Calculated properties

Si occupying the Ru sublattice at the Σ9 (221)[1-10] symmetric tilt boundary of CsCl-structured RuAl, 1.25 solute atoms/nm² by r2SCAN (remark: not checked against measurements) → minimum E_seg with respect to an equivalent bulk RuAl site (negative if bound) -1.47 eV